First-principles data

| Formula | Space group | System | Theory | Remark | Result |
|---|---|---|---|---|---|
| (11-20) rhombohedral CdAl₄Sb₄S surface | No. 160 | film 6.5 angstroms in thickness | mBEEF | doubtful: it includes the strain energy of another functional's geometry | surface energy per unit area 0.62 J/m^2 |
| tetragonal La₂Pd₃RuGe₄ | No. 115 | neutral V_La center, 30-atom cell, chemical potentials of the pure elements | DFT-LDA | doubtful: it includes the strain energy of another functional's geometry | energy of formation 4.60 eV |
| triclinic CdSnPSb | No. 1 | Bi_Sn center, 1 out of 10 | DFT (PBEsol) | - | calculated gap between the highest occupied and lowest unoccupied levels 0.000 eV |
| monoclinic La₆As₂P₃S | No. 12 | neutral V_As center, 36-atom cell, chemical potentials of the pure elements | PET-OMAD-S (machine-learned potential) | - | energy of formation 2.56 eV |